DFT results

orthorhombic FrCs₃Br₄ (space group Cmmm), under biaxial strain of -1.5% in the (010) plane; r²SCAN; lattice constant a: 10.25 Å; lattice constant b: 14.77 Å; lattice constant c: 5.124 Å; density: 4.032 g/cm³; mean distance to the nearest neighbour: 3.615 Å; shortest distance from Fr to its first shell of neighbours: 3.655 Å
orthorhombic Ta₂MoO₈ (space group Cmm2); r²SCAN; formation energy: -2.69 eV per atom
MgCdZn3S5 (space group R3m), -2% biaxial strain in the (0001) plane; HSE06; calculated smallest direct gap: 2.861 eV
tetragonal NaBaSF (space group P4/nmm); PET-MAD-S 1.6 (machine-learned potential); volume: 22.6 Å³ per atom
CsVOBrCl3 (space group P1), +2% biaxial strain in the (100) plane; OFR2; volume: 27.5 Å³ per atom
orthorhombic Sr₆SiGeO₂ (space group Imm2); HISS; electron effective mass: 0.14 electron masses
cubic Ti₂NbPd (space group Fm-3m); OFR2; density of states within about 0.2 eV of the Fermi level: 1.092 states/eV per atom; mean Fermi velocity: 2.700 10⁵ m/s
tetragonal Ag₂ScInS₄ (space group I-4); WC; electron effective mass: 0.38 electron masses
triclinic YSc₅WO₁₂ (space group P1); r²SCAN; calculated band gap: 3.66 eV
rhombohedral PdMnO₂ (space group R-3m); PBEsol; magnetic moment: 0.53 μB per atom
trigonal LaPtSb (space group P3m1); HSE06; formation energy: -1.40 eV per atom
hcp Al, shear strain of +1.2% between the [1-100] and [0001] directions; r²SCAN (remark: without LO-TO splitting); highest zone-center phonon: 339 cm⁻¹
monoclinic BiSb₃Te₄S₂ (space group Pm); r²SCAN+D3(BJ); mean distance from Bi to its 6 nearest neighbours: 2.987 Å; mean distance from Sb to its 6 nearest neighbours: 2.953 Å
tetragonal Nb₂IrCu (space group P4/mmm); SevenNet-0 (machine-learned potential) (remark: doubtful: it relaxed to a cell whose proportions differ from the given one's by over 8%); shear modulus (Hill average): 21.94 GPa; Young's modulus (Hill average): 62.16 GPa; elastic constant C11: 140.6 GPa; elastic constant C12: 98.03 GPa; elastic constant C13: 126.1 GPa; elastic constant C33: 186.3 GPa
tetragonal Ni₃Ge (space group I4/mmm); PBEsol; volume: 11.0 Å³ per atom
tetragonal WTaNbRu₃ (space group P4mm); r²SCAN+rVV10; density of states within about 0.2 eV of the Fermi level: 0.788 states/eV per atom
4H-ZnS (space group P6₃mc), [11-20] axis strained uniaxially by -1.2%; vdW-DF3-opt2; energy relative to the unstrained cell: 1.029 meV/atom; uniaxial stress, positive in tension: -1.104 GPa
tetragonal KCd₂GaSe₄ (space group I-4); r²SCAN (remark: doubtful); hole mass (harmonic mean over directions): 2.917 m_e
H2InCl5 (space group P1); PET-OMAD-S+D3(BJ) (machine-learned potential); volume: 22.4 Å³ per atom
Pd2Ge (space group I4/mmm); LDA; density of states within about 0.2 eV of the Fermi level: 0.290 states/eV per atom; mean Fermi velocity: 9.275 10⁵ m/s; energy relative to the P-62m structure: 108.8 meV/atom
trigonal In₇Sn₂ (space group P-31m), under biaxial strain of -0.8% in the (11-20) plane; OFR2; volume: 25.5 Å³ per atom
scheelite SrWO₄, [110] axis strained uniaxially by -1.6%; HSE06; calculated smallest direct gap: 6.051 eV
cubic ZnPtAs (space group F-43m), constrained to the MgPtAs lattice; r²SCAN; lowest optical phonon at the zone centre (negative if imaginary): 100.2 cm⁻¹; electron-phonon coupling constant λ: 1.180; electrons' mean free path at 300 K: 3.231 nm
rhombohedral Cs₄BeP₂ (space group R-3m); r²SCAN+D3(BJ)-ATM (remark: without LO-TO splitting); highest zone-center phonon: 867 cm⁻¹
cubic ZrAuAl (space group F-43m); WC; lowest optical phonon at the zone centre (negative if imaginary): 195.3 cm⁻¹
rhombohedral CdGaSbSe (space group R3m); PET-OMat-S (machine-learned potential); formation energy: -0.37 eV per atom
orthorhombic K₂SiP₂ (space group Ibam); MACE-MPA-0 (machine-learned potential); volume: 27.4 Å³ per atom
MnP-type VS; r²SCAN; density of states within about 0.4 eV of the Fermi level: 0.828 states/eV per atom
La3PbO2 (space group Fmmm); HSE06; calculated band gap: 0.00 eV
tetragonal Ca₂RuZnO₆ (space group I4/m), constrained to the Sr₂RuZnO₆ lattice; r²SCAN; lowest optical phonon at the zone centre (negative if imaginary): -138.8 cm⁻¹
orthorhombic TaTiRu₁₀ (space group Imm2); HSE06; formation energy: -0.13 eV per atom
Al2Si (space group P4/nmm); HSE06; calculated band gap: 0.00 eV